Computed values

Calculations on an isolated neutral As–Tl atom pair (lowest-energy electronic solution found, head-on encounter, energy as ECM) with scalar-relativistic CCSD(T) (remark: not checked against measurements) yield a classical turning point at 300 eV of 0.939 Å.
Calculations on an isolated neutral P–Ru atom pair (lowest-energy electronic solution found, head-on encounter, energy as ECM) with scalar-relativistic ωB97M-V (remark: not checked against measurements) yield a classical turning point at 1000 eV of 0.535 Å and a classical turning point at 3000 eV of 0.3642 Å.
Calculations on an isolated neutral Ne–Hf atom pair (lowest-energy electronic solution found, head-on encounter, energy as ECM) with scalar-relativistic Hartree-Fock (remark: not checked against measurements; lacks spin-orbit coupling, which matters here) yield a classical turning point at 1 eV of 2.202 Å, a classical turning point at 3 eV of 1.814 Å, a classical turning point at 10 eV of 1.492 Å, a classical turning point at 30 eV of 1.228 Å, a classical turning point at 100 eV of 0.941 Å and a classical turning point at 300 eV of 0.715 Å.
Calculations on an isolated neutral Ag–Hg atom pair (lowest-energy electronic solution found, head-on encounter, energy as ECM) with scalar-relativistic PBE0 (remark: not checked against measurements) yield a classical turning point at 1000 eV of 0.754 Å and a classical turning point at 3000 eV of 0.555 Å.